DFT-r2SCAN run on Ag2Au3Zn4 (space group C2/m) (remark: metallic, and in good metals electrons carry most of the heat) finished: B/G = 5.15, longitudinal speed of sound = 3.50 km s⁻¹, vt = 1.37 km s⁻¹, average speed of sound = 1.56 km s⁻¹, T_Debye = 185 K, lower limit of lattice thermal conductivity = 0.55 W/(m·K)
DFT-r2SCAN run on PtRh5Te8 (space group F-43m) (remark: metallic, and in good metals electrons carry most of the heat) finished: B/G = 4.53, longitudinal speed of sound = 3.93 km s⁻¹, vt = 1.62 km s⁻¹, average speed of sound = 1.84 km s⁻¹, T_Debye = 190 K, lower limit of lattice thermal conductivity = 0.48 W/(m·K)
DFT-r2SCAN run on Ni2AuSe4 (space group P-1) (remark: metallic, and in good metals electrons carry most of the heat) finished: B/G = 3.00, longitudinal speed of sound = 2.59 km s⁻¹, vt = 1.25 km s⁻¹, average speed of sound = 1.40 km s⁻¹, T_Debye = 149 K, lower limit of lattice thermal conductivity = 0.36 W/(m·K)
r2SCAN+rVV10 run on AsP3 (space group Cm) finished: B/G = 1.21, longitudinal speed of sound = 4.69 km s⁻¹, vt = 2.94 km s⁻¹, average speed of sound = 3.24 km s⁻¹, T_Debye = 341 K, lower limit of lattice thermal conductivity = 0.74 W/(m·K)
DFT-r2SCAN run on Hf2TaGe6 (space group C222) (remark: metallic, and in good metals electrons carry most of the heat) finished: B/G = 1.31, longitudinal speed of sound = 5.14 km s⁻¹, vt = 3.16 km s⁻¹, average speed of sound = 3.49 km s⁻¹, T_Debye = 404 K, lower limit of lattice thermal conductivity = 0.97 W/(m·K)
DFT-r2SCAN run on TaVIr2 (space group P4/mmm) (remark: metallic, and in good metals electrons carry most of the heat) finished: B/G = 2.17, longitudinal speed of sound = 5.21 km s⁻¹, vt = 2.78 km s⁻¹, average speed of sound = 3.11 km s⁻¹, T_Debye = 377 K, lower limit of lattice thermal conductivity = 1.0 W/(m·K)
DFT-r2SCAN run on YMnFeP2 (space group I-4m2) (remark: metallic, and in good metals electrons carry most of the heat) finished: B/G = 1.29, longitudinal speed of sound = 5.62 km s⁻¹, vt = 3.47 km s⁻¹, average speed of sound = 3.83 km s⁻¹, T_Debye = 464 K, lower limit of lattice thermal conductivity = 1.2 W/(m·K)
r2SCAN+rVV10 run on CuH10As4O16 (space group P-1) finished: B/G = 1.72, longitudinal speed of sound = 4.44 km s⁻¹, vt = 2.54 km s⁻¹, average speed of sound = 2.82 km s⁻¹, T_Debye = 390 K, lower limit of lattice thermal conductivity = 1.1 W/(m·K)
r2SCAN+rVV10 run on C5H15NO7P2 (space group P-1) finished: B/G = 2.22, longitudinal speed of sound = 4.47 km s⁻¹, vt = 2.37 km s⁻¹, average speed of sound = 2.65 km s⁻¹, T_Debye = 388 K, lower limit of lattice thermal conductivity = 1.2 W/(m·K)
r2SCAN+rVV10 run on SrCa5Se6 (space group C2/m) finished: B/G = 1.47, longitudinal speed of sound = 5.02 km s⁻¹, vt = 3.00 km s⁻¹, average speed of sound = 3.32 km s⁻¹, T_Debye = 332 K, lower limit of lattice thermal conductivity = 0.69 W/(m·K)
r2SCAN+U run on CaMoSbO6 (space group C2/c) finished: B/G = 2.30, longitudinal speed of sound = 5.79 km s⁻¹, vt = 3.04 km s⁻¹, average speed of sound = 3.40 km s⁻¹, T_Debye = 427 K, lower limit of lattice thermal conductivity = 1.2 W/(m·K)
DFT-r2SCAN run on La3Ag4Al2 (space group C2/m) (remark: metallic, and in good metals electrons carry most of the heat) finished: B/G = 3.32, longitudinal speed of sound = 3.57 km s⁻¹, vt = 1.65 km s⁻¹, average speed of sound = 1.86 km s⁻¹, T_Debye = 191 K, lower limit of lattice thermal conductivity = 0.45 W/(m·K)